Computed values

δ-Ni<sub>2</sub>Al<sub>3</sub>, Bi substituting for Ni, 1-in-12 replacement by DFT-r2SCAN => density of states within about 0.4 eV of the Fermi energy 0.216 states/eV per atom
Cr<sub>23</sub>C<sub>6</sub> (Fm-3m), Ca substituting for Cr (12-fold site), 1-in-23 replacement by DFT-PBEsol => density of states within about 0.4 eV of the Fermi energy 0.830 states/eV per atom
tetragonal AlPt<sub>3</sub> (P4/mbm), Au substituting for Al, 1-in-8 replacement by SG4 => density of states within about 0.4 eV of the Fermi energy 0.670 states/eV per atom
Mn3Co2Pt3Ni4 (P4mm) by DFT-PBEsol => density of states within about 0.4 eV of the Fermi energy 1.267 states/eV per atom, spin polarization near the Fermi level 18.60 %, Hill-averaged shear modulus G<sub>H</sub> 104.7 GPa, VRH Young's modulus 267.6 GPa, stiffness matrix element C11 305.5 GPa, stiffness matrix element C12 154.3 GPa
Ga<sub>3</sub>CuHf<sub>3</sub> (C2/m), Ta substituting for Hf (9-fold site), 1-in-18 replacement by DFT-HSE06 => density of states within about 0.4 eV of the Fermi energy 0.428 states/eV per atom
Co<sub>3</sub>IrRu<sub>3</sub>Ta (P-4m2), neutral Co vacancy (next to 4 Co, 4 Ir and 4 Ru), cell size N<sub>atoms</sub> = 32 by DFT (LDA) => density of states within about 0.4 eV of the Fermi energy 1.192 states/eV per atom
Al<sub>2</sub>CuSe<sub>4</sub> (P-42m) by r2SCAN+SOC => density of states within about 0.4 eV of the Fermi energy 0.511 states/eV per atom
spinel Rh<sub>2</sub>NiS<sub>4</sub> by DFT (LDA) => density of states within about 0.4 eV of the Fermi energy 0.563 states/eV per atom
Ga<sub>3</sub>InMg<sub>4</sub>Sr<sub>2</sub> (P-4m2), neutral In on the Ga site (4-fold site), cell size N<sub>atoms</sub> = 30 by DFT (LDA) => density of states within about 0.4 eV of the Fermi energy 0.510 states/eV per atom
ZrP (zirconium monophosphide) (R3m), Sb substituting for P (site 2 of 2), 1-in-14 replacement by OFR2 => density of states within about 0.4 eV of the Fermi energy 0.344 states/eV per atom
LaRuIrP2 (P4/nmm) by r2SCAN+SOC => density of states within about 0.4 eV of the Fermi energy 0.349 states/eV per atom
GaRh<sub>2</sub>YSi (P4/nmm) by DFT-PBEsol => density of states within about 0.4 eV of the Fermi energy 0.567 states/eV per atom